Calculated properties

When Rb4TeSe (#123) is calculated with HISS+SOC, the calculated bandgap energy is 2.72 eV.